Simulation summary

With HSE06+BSE, we obtain for RbLaO2 (R3m) (remark: doubtful) a binding energy of the first direct exciton of 0.574 eV, an optical gap (lowest bright exciton) of 4.712 eV and a n(589 nm) with excitonic effects of 2.014.
With HSE06+BSE, we obtain for SrHfNb2O8 (C2/m) a binding energy of the first direct exciton of 1.204 eV, an optical gap (lowest bright exciton) of 4.642 eV and a n(589 nm) with excitonic effects of 1.951.
Calculations on BaCdB2O5 (C2) with HSE06+BSE yield a binding energy of the first direct exciton of 0.799 eV, an optical gap (lowest bright exciton) of 4.121 eV and a n(589 nm) with excitonic effects of 1.859.
Calculations on ramsdellite TiO2 (Pnma) with HSE06+BSE yield a binding energy of the first direct exciton of 0.541 eV, an optical gap (lowest bright exciton) of 3.709 eV and a n(589 nm) with excitonic effects of 2.488. When TiO2 (phase not stated) is measured, the refractive index is 2.584 (single crystal). When TiO2 (rutile, P42/mnm) is measured, the exciton binding energy is 6 meV.
With HSE06+BSE, we obtain for ferroelectric LiNbO3 ((0001) biaxial strain, ε = +1%) a binding energy of the first direct exciton of 0.709 eV, an optical gap (lowest bright exciton) of 4.529 eV and a n(589 nm) with excitonic effects of 2.362. When unstrained LiNbO3 (R3c) is measured, the refractive index is 2.2 (average index).
With HSE06+BSE, we obtain for GeSiN2O (Cm) ((001) biaxial strain, ε = +0.5%) a binding energy of the first direct exciton of 0.517 eV, an optical gap (lowest bright exciton) of 4.975 eV and a n(589 nm) with excitonic effects of 1.997.
Calculations on ScAlN2 (P3m1) (+2% biaxial strain in the (11-20) plane, other dimensions held) with HSE06+BSE yield a binding energy of the first direct exciton of 0.322 eV, an optical gap (lowest bright exciton) of 3.956 eV and a n(589 nm) with excitonic effects of 2.553.
With HSE06+BSE, we obtain for Ba3V2O8 (R-3m) a binding energy of the first direct exciton of 1.957 eV, an optical gap (lowest bright exciton) of 4.126 eV and a n(589 nm) with excitonic effects of 1.994.
Calculations on SrMgZn2F8 (Cmmm) (+1.6% biaxial strain in the (001) plane) with HSE06+BSE yield a binding energy of the first direct exciton of 2.006 eV and a n(589 nm) with excitonic effects of 1.532.
Calculations on SiGeO4 (P2221) (2 + 2 superlattice) with HSE06+BSE yield a binding energy of the first direct exciton of 1.680 eV, an optical gap (lowest bright exciton) of 4.830 eV and a n(589 nm) with excitonic effects of 1.625.
Calculations on NaClF2 (P6_3/mmc) with G0W0+BSE yield a binding energy of the first direct exciton of 3.854 eV and a n(589 nm) with excitonic effects of 1.491.
With G0W0+BSE, we obtain for Ba2CaSeO6 (Fm-3m) a binding energy of the first direct exciton of 0.998 eV and a n(589 nm) with excitonic effects of 1.970.
Calculations on CdSiF6 (R-3) ((10-10) biaxial strain, ε = -1%) with HSE06+BSE yield a binding energy of the first direct exciton of 1.649 eV, an optical gap (lowest bright exciton) of 6.395 eV and a n(589 nm) with excitonic effects of 1.471.
With G0W0+BSE, we obtain for beta-C2H2O4 (at p = 4 GPa) a binding energy of the first direct exciton of 2.487 eV, an optical gap (lowest bright exciton) of 6.127 eV and a n(589 nm) with excitonic effects of 1.660.
Calculations on BeMg2O3 (Imm2) with HSE06+BSE yield a binding energy of the first direct exciton of 0.719 eV, an optical gap (lowest bright exciton) of 5.123 eV and a n(589 nm) with excitonic effects of 1.781.
With HSE06+BSE, we obtain for LiAgCl2 (I-42d) a binding energy of the first direct exciton of 0.981 eV, an optical gap (lowest bright exciton) of 3.140 eV and a n(589 nm) with excitonic effects of 1.833.
With HSE06+BSE, we obtain for InSbO3 (R3m) a binding energy of the first direct exciton of 0.365 eV and a n(589 nm) with excitonic effects of 2.199.
With HSE06+BSE, we obtain for HfW2O8 (P-3m1) ((0001) biaxial strain, ε = +1.6%) a binding energy of the first direct exciton of 1.397 eV, an optical gap (lowest bright exciton) of 4.070 eV and a n(589 nm) with excitonic effects of 1.988.
Calculations on CsN3 (P4/mmm) with HSE06+BSE yield a binding energy of the first direct exciton of 2.827 eV.
Calculations on MgC2 (P4_2/mnm) ((001) biaxial strain, ε = +0.5%) with HSE06+BSE yield a binding energy of the first direct exciton of 0.452 eV and a n(589 nm) with excitonic effects of 2.102.
Calculations on Ba2SrWO6 (Fm-3m) with G0W0+BSE yield a binding energy of the first direct exciton of 0.878 eV and a n(589 nm) with excitonic effects of 2.180.
Calculations on R-Nb2O5 ([010] axis strained uniaxially by -1%) with G0W0+BSE yield a binding energy of the first direct exciton of 0.928 eV and a n(589 nm) with excitonic effects of 2.243. In experiments on unstrained Nb2O5 (B, C2/c), the refractive index is 2.64 (at 632.8 nm).
Calculations on NaH3N3C3O3Cl (R3m) with HSE06+BSE yield a binding energy of the first direct exciton of 3.599 eV, an optical gap (lowest bright exciton) of 4.826 eV and a n(589 nm) with excitonic effects of 1.713.
Calculations on Ba2LaTaO6 (R-3) with HSE06+BSE (remark: doubtful) yield a binding energy of the first direct exciton of 0.839 eV, an optical gap (lowest bright exciton) of 4.696 eV and a n(589 nm) with excitonic effects of 2.129.